DFT results

At the PBEsol level, monoclinic MoCrSi<sub>2</sub> in P2<sub>1</sub> (biaxially strained by -0.8% in the (100) plane) shows a D(E) averaged from about 0.2 eV below to about 0.2 eV above E<sub>F</sub> of 0.877 states/eV per atom, an E<sub>strain</sub> of 2.364 meV atom⁻¹ and a ⟨σ<sub>∥</sub>⟩ (tension positive) of -3.673 GPa. According to rSCAN, monoclinic Ti<sub>2</sub>HfMoC<sub>4</sub> in C2/m (+2.4% [010] uniaxial strain, lateral dimensions fixed) has a D(E) averaged from about 0.2 eV below to about 0.2 eV above E<sub>F</sub> of 0.319 states/eV per atom. At the PBEsol level, cubic Pt<sub>3</sub>Au in Pm-3m shows a D(E) averaged from about 0.2 eV below to about 0.2 eV above E<sub>F</sub> of 1.043 states/eV per atom and an average band velocity magnitude at E<sub>F</sub> of 4.055 10⁵ m/s. At the PBE level, TiWNi3Al3 in R3m shows a D(E) averaged from about 0.2 eV below to about 0.2 eV above E<sub>F</sub> of 0.466 states/eV per atom. According to PBE, rutile TaO2 in P42/mnm (+1.5% shear strain between [001] and [100]) has a D(E) averaged from about 0.2 eV below to about 0.2 eV above E<sub>F</sub> of 0.403 states/eV per atom, an E<sub>strain</sub> of 0.897 meV atom⁻¹ and a shear stress component of 1.614 GPa. At the LDA level, orthorhombic Ti<sub>2</sub>IrCo<sub>5</sub> in Amm2 shows a D(E) averaged from about 0.2 eV below to about 0.2 eV above E<sub>F</sub> of 1.306 states/eV per atom. According to PBEsol, θ-Al<sub>2</sub>Cu in I4/mcm (at 9 GPa) has a D(E) averaged from about 0.2 eV below to about 0.2 eV above E<sub>F</sub> of 0.319 states/eV per atom, a polarization-averaged intraband plasma energy of 8.720 eV, a free-carrier plasma energy in the ab plane of 8.512 eV, a ħω_p,c of 9.120 eV, a (ρλ)_avg over directions of 7.603 10⁻¹⁶ Ω m² and a ρλ perpendicular to the c-axis of 8.191 10⁻¹⁶ Ω m². At the LDA level, hexagonal WReS<sub>4</sub> in P-6m2 shows a D(E) averaged from about 0.2 eV below to about 0.2 eV above E<sub>F</sub> of 0.619 states/eV per atom, a DOS spin polarization near E<sub>F</sub> of 2.50 % and a largest local magnetic moment (spin contribution) of 0.083 μ_B. At the BLYP level, tetragonal PtGe<sub>3</sub>Se<sub>3</sub>Te in P4/mmm (remark: doubtful) shows a D(E) averaged from about 0.2 eV below to about 0.2 eV above E<sub>F</sub> of 0.225 states/eV per atom. According to PBEsol, NbSnS3Se in P3m1 has a D(E) averaged from about 0.2 eV below to about 0.2 eV above E<sub>F</sub> of 0.418 states/eV per atom. According to PBE, CrNbS4 in P-6m2 (-2.4% biaxial strain in the (0001) plane) (remark: doubtful) has a D(E) averaged from about 0.2 eV below to about 0.2 eV above E<sub>F</sub> of 0.424 states/eV per atom. According to LDA, monoclinic TaTi<sub>3</sub>Si<sub>3</sub>Ge in Pm (strained +3.6% in shear between [100] and [010]) has a D(E) averaged from about 0.2 eV below to about 0.2 eV above E<sub>F</sub> of 0.600 states/eV per atom. At the PBE level, tetragonal Fe<sub>7</sub>Ni in P4/mmm (strained +4.5% in shear between [110] and [001]) shows a D(E) averaged from about 0.2 eV below to about 0.2 eV above E<sub>F</sub> of 1.056 states/eV per atom, a DOS spin polarization near E<sub>F</sub> of -19.00 %, a largest local magnetic moment (spin contribution) of 2.681 μ_B, an E<sub>strain</sub> of 5.928 meV atom⁻¹ and a shear stress component of 3.857 GPa. According to LDA, rhombohedral Mn<sub>2</sub>Te<sub>3</sub> in R-3c (biaxially strained by -1.6% in the (0001) plane) has a D(E) averaged from about 0.2 eV below to about 0.2 eV above E<sub>F</sub> of 0.811 states/eV per atom and a largest local magnetic moment (spin contribution) of 2.286 μ_B. According to LDA, hexagonal MoTaS<sub>4</sub> in P-6m2 has a D(E) averaged from about 0.2 eV below to about 0.2 eV above E<sub>F</sub> of 0.395 states/eV per atom. According to PBEsol, Si4GeSn3 in Cm (+1% uniaxial strain along [100]) has a D(E) averaged from about 0.2 eV below to about 0.2 eV above E<sub>F</sub> of 0.038 states/eV per atom, an E<sub>strain</sub> of 0.771 meV atom⁻¹ and a σ<sub>uniaxial</sub> (tensile > 0) of 0.999 GPa. At the BLYP level, tetragonal SiAl<sub>7</sub> in P4/mmm shows a D(E) averaged from about 0.2 eV below to about 0.2 eV above E<sub>F</sub> of 0.384 states/eV per atom. At the PBEsol level, tetragonal Ag<sub>2</sub>MnGeTe<sub>4</sub> in I-42m (remark: not the ground state) shows a D(E) averaged from about 0.2 eV below to about 0.2 eV above E<sub>F</sub> of 0.370 states/eV per atom, a DOS spin polarization near E<sub>F</sub> of 25.53 % and a largest local magnetic moment (spin contribution) of 3.947 μ_B. At the optB88-vdW level, hexagonal Zn<sub>3</sub>TlPAs<sub>2</sub> in P-6m2 shows a D(E) averaged from about 0.2 eV below to about 0.2 eV above E<sub>F</sub> of 0.479 states/eV per atom. At the r2SCAN level, orthorhombic CoB in Pnma (remark: doubtful) shows a D(E) averaged from about 0.2 eV below to about 0.2 eV above E<sub>F</sub> of 0.152 states/eV per atom. At the r2SCAN level, rhombohedral LaBiFe<sub>2</sub>O<sub>6</sub> in R32 (biaxially strained by -2.4% in the (0001) plane) shows a D(E) averaged from about 0.2 eV below to about 0.2 eV above E<sub>F</sub> of 0.341 states/eV per atom, a DOS spin polarization near E<sub>F</sub> of -51.29 % and a largest local magnetic moment (spin contribution) of 3.496 μ_B. According to r2SCAN, rhombohedral MnVN<sub>2</sub> in R-3m has a D(E) averaged from about 0.2 eV below to about 0.2 eV above E<sub>F</sub> of 0.556 states/eV per atom, an average band velocity magnitude at E<sub>F</sub> of 3.490 10⁵ m/s, a DOS spin polarization near E<sub>F</sub> of 28.97 % and a largest local magnetic moment (spin contribution) of 3.328 μ_B. According to PBEsol, tetragonal FeCoNi in I4mm has a D(E) averaged from about 0.2 eV below to about 0.2 eV above E<sub>F</sub> of 1.146 states/eV per atom, an average band velocity magnitude at E<sub>F</sub> of 2.606 10⁵ m/s, a DOS spin polarization near E<sub>F</sub> of -65.30 %, a largest local magnetic moment (spin contribution) of 2.458 μ_B, a polarization-averaged intraband plasma energy of 6.017 eV and a free-carrier plasma energy in the ab plane of 6.167 eV. According to r2SCAN, orthorhombic WPt in Pmma (biaxially strained by -1% in the (100) plane) has a D(E) averaged from about 0.2 eV below to about 0.2 eV above E<sub>F</sub> of 0.571 states/eV per atom, an average band velocity magnitude at E<sub>F</sub> of 4.468 10⁵ m/s, an E<sub>strain</sub> of 6.417 meV atom⁻¹ and a ⟨σ<sub>∥</sub>⟩ (tension positive) of -6.967 GPa.